First-principles data

We ran DFT (r2SCAN) on hexagonal NbO4Tl3 in P63, no. 173 and found that its shear modulus μ is 5 GPa and its elastic modulus (E) is 11 GPa.
When orthorhombic Ca24Mg7O32Sn in Fmmm, no. 69 is calculated with DFT (r2SCAN), the shear modulus μ is 79 GPa and the elastic modulus (E) is 195 GPa.
When LaScSi in I4/mmm is calculated with DFT (PBEsol), the shear modulus μ is 24 GPa and the elastic modulus (E) is 64 GPa.
We ran r²SCAN+rVV10 on monoclinic Al2CaO4 in P21/m, no. 11 and found that its shear modulus μ is 102 GPa and its elastic modulus (E) is 256 GPa.
When cubic CuHg12Mg3S16 in I-43m, no. 217 is calculated with r²SCAN+rVV10, the shear modulus μ is 12 GPa and the elastic modulus (E) is 35 GPa.
When orthorhombic ScYZn in Pnma, no. 62 is calculated with DFT (r2SCAN), the shear modulus μ is 39 GPa and the elastic modulus (E) is 97 GPa.
We ran DFT (r2SCAN) on hexagonal C2Cr3Ga in P63/mmc, no. 194 and found that its shear modulus μ is 66 GPa and its elastic modulus (E) is 172 GPa.
We ran DFT (r2SCAN) on tetragonal Mg3Zn4Zr in P4/mmm, no. 123 and found that its shear modulus μ is 46 GPa and its elastic modulus (E) is 114 GPa.
We ran DFT (r2SCAN) on tetragonal Nb3P in I-4, no. 82 and found that its shear modulus μ is 78 GPa and its elastic modulus (E) is 207 GPa.
We ran r²SCAN+rVV10 on monoclinic Bi4Sb3Te in Pm, no. 6 and found that its shear modulus μ is 15 GPa and its elastic modulus (E) is 39 GPa.
We ran DFT (r2SCAN) on tetragonal Ag2GeMgO4 in I-4, no. 82 and found that its shear modulus μ is 12 GPa and its elastic modulus (E) is 35 GPa.
We ran r²SCAN+rVV10 on Ag2CdSnSe2S2 in Pc and found that its shear modulus μ is 12 GPa and its elastic modulus (E) is 33 GPa.
We ran r²SCAN+rVV10 on orthorhombic AgCsSe4 in P212121, no. 19 and found that its shear modulus μ is 11 GPa and its elastic modulus (E) is 27 GPa.
When monoclinic Ba3Ge2S7 in P21/c, no. 14 is calculated with r²SCAN+rVV10, the shear modulus μ is 18 GPa and the elastic modulus (E) is 46 GPa.
We ran r²SCAN+D4 on triclinic ErPSe4 in P-1, no. 2 and found that its shear modulus μ is 11 GPa and its elastic modulus (E) is 29 GPa.
We ran DFT (r2SCAN) on rhombohedral Pd3Se2Tl2 in R-3m, no. 166 and found that its shear modulus μ is 18 GPa and its elastic modulus (E) is 49 GPa.
When rhombohedral BrCdI in R3m, no. 160 is calculated with r²SCAN+rVV10, the shear modulus μ is 10 GPa and the elastic modulus (E) is 25 GPa.
When Pd5Se4 in P21/c is calculated with DFT (r2SCAN), the shear modulus μ is 30 GPa and the elastic modulus (E) is 82 GPa.
When Sc2RhSn6 in Cmmm is calculated with DFT (r2SCAN), the shear modulus μ is 37 GPa and the elastic modulus (E) is 95 GPa.
When trigonal N2OTi6 in P-31m, no. 162 is calculated with DFT (r2SCAN), the shear modulus μ is 103 GPa and the elastic modulus (E) is 263 GPa.
We ran r²SCAN+rVV10 on monoclinic Ho3Se2Te2 in C2/m, no. 12 and found that its shear modulus μ is 33 GPa and its elastic modulus (E) is 82 GPa.
We ran r²SCAN+rVV10 on orthorhombic AsCV3 in Cmcm, no. 63 and found that its shear modulus μ is 89 GPa and its elastic modulus (E) is 234 GPa.
We ran DFT (r2SCAN) on hexagonal ReSiTi in P-62m, no. 189 and found that its shear modulus μ is 143 GPa and its elastic modulus (E) is 358 GPa.
When TlRe6Se8Cl3 in P-1 is calculated with r²SCAN+rVV10, the shear modulus μ is 18 GPa and the elastic modulus (E) is 47 GPa.
We ran DFT (PBEsol) on cubic PdTi2W in Fm-3m, no. 225 and found that its shear modulus μ is 85 GPa and its elastic modulus (E) is 222 GPa.
We ran DFT (r2SCAN) on Mo2As3P in Cm and found that its shear modulus μ is 104 GPa and its elastic modulus (E) is 257 GPa.
When rhombohedral CdIn4P4S in R3m, no. 160 is calculated with r²SCAN+rVV10, the shear modulus μ is 30 GPa and the elastic modulus (E) is 78 GPa.
When monoclinic ordered CuInTe0.5S1.5 in C2, no. 5 is calculated with r²SCAN+rVV10, the shear modulus μ is 25 GPa and the elastic modulus (E) is 67 GPa.
When trigonal C8Sc15V in P3m1, no. 156 is calculated with DFT (r2SCAN), the shear modulus μ is 36 GPa and the elastic modulus (E) is 93 GPa.
When hexagonal AlS in P63/mmc, no. 194 is calculated with DFT (r2SCAN), the shear modulus μ is 16 GPa and the elastic modulus (E) is 40 GPa.
When Tl2(IO3)3 in P-1 is calculated with DFT (r2SCAN), the shear modulus μ is 16 GPa and the elastic modulus (E) is 40 GPa.
When ScIn3S6 in I41/amd is calculated with r²SCAN+rVV10, the shear modulus μ is 23 GPa and the elastic modulus (E) is 61 GPa.